Simulation summary

Calculations on polar orthorhombic (Pca21) Hf0.5Zr0.5O2 with Tb on 6.25% of the cation sites and compensating vacancies on 1.56% of the O sites (stress-free, one quasi-random Hf15Zr15Tb2O63 cell, uniform polarization reversal with oxygen crossing the cation planes, through Pbcm) with DFT (r2SCAN) (remark: not checked against measurements) yield a switching barrier of 155.0 meV per formula unit, an energy of the reversed state relative to the start, with the dopants left in place of 4.0 meV per formula unit and a spontaneous polarization (half the charge switched along c) of 67.5 μC/cm².